First-principles data

| formula | symmetry | method | result |
|---|---|---|---|
| Cr$_6$LaS$_8$ | R-3 | r2SCAN | mean net atomic charge of La from Bader analysis 2.00 e; mean net atomic charge of Cr from Bader analysis 1.15 e; mean net atomic charge of S from Bader analysis -1.11 e |
| C$_2$NV$_8$ | C2/m | r2SCAN | mean net atomic charge of V from Bader analysis 0.71 e; mean net atomic charge of C from Bader analysis -1.93 e; mean net atomic charge of N from Bader analysis -1.83 e |
| Co$_5$Mn$_6$Ru | Immm | r2SCAN | mean net atomic charge of Mn from Bader analysis 0.50 e; mean net atomic charge of Co from Bader analysis -0.44 e; mean net atomic charge of Ru from Bader analysis -0.81 e |
| CaPd2SbH | Cmcm | r2SCAN | mean net atomic charge of Ca from Bader analysis 1.46 e; mean net atomic charge of Pd from Bader analysis -0.56 e; mean net atomic charge of Sb from Bader analysis -0.02 e; mean net atomic charge of H from Bader analysis -0.31 e |
| Li3TaO4 | P2/c | r2SCAN | mean net atomic charge of Li from Bader analysis 0.90 e; mean net atomic charge of Ta from Bader analysis 2.93 e; mean net atomic charge of O from Bader analysis -1.41 e |
| ClHPa | R-3m | r2SCAN+rVV10 | mean net atomic charge of Pa from Bader analysis 1.33 e; mean net atomic charge of H from Bader analysis -0.66 e; mean net atomic charge of Cl from Bader analysis -0.67 e |
| Al$_5$Ca$_2$SnSr$_3$ | P-6m2 | r2SCAN | mean net atomic charge of Sr from Bader analysis 1.22 e; mean net atomic charge of Ca from Bader analysis 1.30 e; mean net atomic charge of Al from Bader analysis -0.78 e; mean net atomic charge of Sn from Bader analysis -2.35 e |
| Al$_4$CuGa | C2/m | r2SCAN | mean net atomic charge of Cu from Bader analysis -0.56 e; mean net atomic charge of Ga from Bader analysis -0.66 e; mean net atomic charge of Al from Bader analysis 0.31 e |
| CGe$_3$V$_5$ | P6$_3$/mcm | r2SCAN | mean net atomic charge of V from Bader analysis 1.03 e; mean net atomic charge of Ge from Bader analysis -1.17 e; mean net atomic charge of C from Bader analysis -1.63 e |
| La6RhAl2 | P-62m | r2SCAN | mean net atomic charge of La from Bader analysis 0.80 e; mean net atomic charge of Rh from Bader analysis -1.85 e; mean net atomic charge of Al from Bader analysis -1.46 e |
| Mg$_3$RuSc$_4$ | P4/mmm | r2SCAN | mean net atomic charge of Sc from Bader analysis 1.06 e; mean net atomic charge of Mg from Bader analysis -0.51 e; mean net atomic charge of Ru from Bader analysis -2.70 e |
| Sr3MgGeN4 | Pnna | r2SCAN | mean net atomic charge of Sr from Bader analysis 1.46 e; mean net atomic charge of Mg from Bader analysis 1.66 e; mean net atomic charge of Ge from Bader analysis 1.75 e; mean net atomic charge of N from Bader analysis -1.95 e |